At the r²SCAN level, BaCuSn2 (space group Cmcm, no. 63) shows a bulk modulus B_0 of 50 GPa.
At the the study of adsorption in BEEF-vdW (on RPBE's structures) level, the (0001) surface plane of TiRhZn (space group P-3m1, no. 164) (slab: large) shows a standard deviation of the carbon adsorption energy over the BEEF-vdW ensemble of 0.27 eV, a σ(E_ads) of CH3 from the BEEF-vdW ensemble of 0.15 eV and a BEEF-vdW ensemble uncertainty in the adsorption energy difference between C and CH3 of 0.27 eV.
At the r²SCAN level, RbZr4S8 (space group R-3m) shows a bulk modulus B_0 of 24 GPa.
According to r²SCAN, defect chalcopyrite mercury selenogallate (space group I-4, no. 82) has a high-frequency dielectric constant ε_∞ (r2SCAN) of 7.60.
At the r2SCAN+rVV10 level, the (021) surface of BaAs2 (space group Pc) (remark: may be polar) shows a surface energy per unit area of 0.61 J m-2.
At the r²SCAN level, Cr5Al8 (space group R3m, no. 160) shows a modulus of rigidity of 63 GPa and a Young modulus of 153 GPa.
According to r2SCAN+rVV10, ordered Mg0.75Zn0.25Se (space group P-43m, no. 215) has an E_f of -1.28 eV atom⁻¹.
At the HSE06 level, Sr2Zn2As3 (space group C2/m, no. 12) shows a calculated smallest direct band-gap energy E_g,dir of 0.74 eV.
According to r2SCAN+rVV10, Mn2AlCr3Se8 (space group R-3m, no. 166) has a bulk modulus B_0 of 77 GPa.
At the DD-r2SCANH with spin-orbit coupling level, double perovskite Ba2YSbO6 (space group Fm-3m) shows an offset of the lowest direct gap above the band gap computed with DD-r²SCANH of 0.00 eV.
At the HSE06 level, ordered Ta0.5Nb0.5O2 (space group P21, no. 4) shows an E_f of -2.69 eV atom⁻¹.
At the r²SCAN level, Al31VO48 (space group R3, no. 146) shows an E_f of -3.28 eV atom⁻¹.
At the r²SCAN level, SrSn3Se4 (space group Pm, no. 6) shows a density of 5.49 g/cm3, an energy relative to competing phases of 32 meV atom⁻¹ and an energy of cohesion of 3.61 eV atom⁻¹.
According to r²SCAN, Ta2Fe3Ge (space group P63/mmc) has a V/N of 13.6 Å³ per atom.
At the PBEsol level, the (130) surface plane of ThGe2 (thorium digermanide) (space group Cmmm, no. 65) shows a work function φ of 4.00 eV.
At the RPA, on RPBE's structures level, the (10-10) surface plane of Pd5AuIn3 (space group P63/mcm, no. 193) shows an adsorption energy ΔE_ads of H at the random-phase approximation (RPA) level of -0.44 eV, a RPA adsorption energy of CO of -0.96 eV and an E_ads(H) − E_ads(CO) (RPA) of 0.53 eV.
According to r2SCAN+rVV10, Co2Nb4Te13 (space group C2/m, no. 12) has a density of 6.87 g/cm3, an energy relative to competing phases of 57 meV atom⁻¹, an energy of cohesion of 4.02 eV atom⁻¹ and a DOS(E_F) of 0.08 per eV per atom.
At the r²SCAN level, YGe2 (space group Cmmm, no. 65) shows a modulus of rigidity of 42 GPa and a Young modulus of 107 GPa.
At the r²SCAN level, interstitial O in ZrTiAl (space group P63/mmc) (remark: in a cell of 18 atoms) shows a binding energy of a single interstitial O atom of 4.45 eV and an excess volume of the cell with one added O atom over the pristine cell of 3.9 Å³.
At the r2SCANh level, Sr20BiAu7O32 (space group I-42m, no. 121) shows an E_f of -2.17 eV atom⁻¹.
At the r2SCAN+rVV10 level, In2BiSb (space group I-42d) shows an elongation of the Wulff shape of 1.01, a flatness of the equilibrium crystal habit of 1, a surface area fraction of the dominant form on the equilibrium crystal shape of 53 %, a Wulff-shape surface energy Σγ_hkl A_hkl/ΣA_hkl of 0.50 J m-2, a 5 nm particle formation energy of 0.026 eV atom⁻¹ and a Wadell sphericity of the Wulff polyhedron of 0.94.
According to r2SCANh, ordered Sn0.875Si0.125O5S (space group P-1, no. 2) has an E_f of -1.56 eV atom⁻¹.
At the r2SCAN+rVV10 level, Cr2Rh3 (space group I4/mmm, no. 139) shows a highest magnetic moment on any atom of 2.68 μB, a magnetisation μ_0M of 0.00 T, a Fermi-level spin polarization magnitude of 0.00 % and an energetic preference for ferromagnetism over the lowest-lying alternative ordering of -240 meV per magnetic atom.
According to r2SCAN+rVV10, MgZn3Sb3 (space group R-3, no. 148) has an E_f of -0.11 eV atom⁻¹.